baddeleyite-type HfO2, copper-scandium pair (Cu(i)–Sc(Hf)), charge +1, spin 1/2, about C1 symmetry, nucleus: Sc with 7 O at 2.05 to 2.33 Å and 1 Cu at 2.51 Å, part of the defect, 2.51 Å from the atom with the most spin by DD-PBE0 on HSE06 geometries (remark: transition-metal guests' couplings missed their lab check) -> isotropic ⁴⁵Sc hyperfine coupling a -4.94 MHz, axial ⁴⁵Sc hyperfine coupling b (A∥ = a + 2b) 0.32 MHz
SiH2Cl2* → SiHCl2* + H*, Co/Si-terminated CoSi(100), 3.2 Me-amd nm⁻² precoverage, 1.56 nm² cell, Me-amd: N,N'-dimethylacetamidinate by harmonic transition-state theory on optB88-vdW//rev-vdW-DF2 (remark: the same calculation in rev-vdW-DF2 missed its lab check on clean surfaces' barriers; the layer rearranges into a lower form than its reference; the layer has a lower arrangement that the search missed; only an estimate, as no saddle converged) -> log10 of the backward rate constant in s⁻¹ (300 °C, per site at unit coverages) 7.3
Ga2 O3 (#12), cleavage on the (111) plane, β-Ga2O3 type, a > c > b, monoclinic angle 104°, cut across a 1.16 Å interlayer spacing, O termination on both faces by r2SCAN -> traction (at a rigid opening of 0.15 Å) 22.7 GPa, traction (at a rigid opening of 0.3 Å) 32.0 GPa, traction (at a rigid opening of 0.45 Å) 33.6 GPa, traction (at a rigid opening of 0.6 Å) 31.5 GPa, traction (at a rigid opening of 0.8 Å) 26.4 GPa, traction (at a rigid opening of 1.05 Å) 19.8 GPa
amorphous In-Ga-Zn oxide (In:Ga:Zn = 2:3:1), Ga atom (bonded to 5 O; 3.62 Å from the defect) at an O vacancy (charge +2; the missing O was bonded to 2 In, 1 Ga and 1 Zn; nearest metals In at 2.0 Å, Zn at 2.0 Å, In at 2.4 Å, Ga at 2.6 Å and Ga at 3.6 Å) by r2SCAN (remark: such values missed their lab check; a learned potential made the glass) -> quadrupole coupling C_Q of ⁷¹Ga -12.7 MHz, field-gradient asymmetry η 0.88
B1 Mo1 (#141) by r2SCAN + spin-orbit coupling (remark: not checked against measurements) -> electron-phonon coupling constant λ 0.408, transport electron-phonon coupling constant λ_tr (along a) 0.441, transport electron-phonon coupling constant λ_tr (along c) 0.395, logarithmic average phonon energy ω_log 32.0 meV
reactant adduct in the vapor-phase protolysis step Ru(NH2)2Cl2 + NH3 → Ru(NH2)3Cl + HCl, multiplicity: singlet by r2SCAN-D4//ωB97X-D3(BJ) (remark: not checked against measurements) -> enthalpy at 298 K relative to the separated reactants -130.2 kJ/mol
ordered Hf0.5Zr0.5O2 (#2), carbon at an interstitial site, alloy with an ordered atomic arrangement by DD-RSH-CAM (remark: a lower state may be missing; this method missed its lab check) -> transition level above valence band (+2/-2) 4.39 eV, transition level below conduction band (+2/-2) 2.14 eV
Re (P63/mmc), free-standing 0.45 nm diameter [2-1-10] nanowire, 3 atoms per repeat by PBEsol on rescaled r2SCAN geometries (remark: functionals differ widely on its moments) -> density of states at the Fermi level 1.17 states/(eV atom)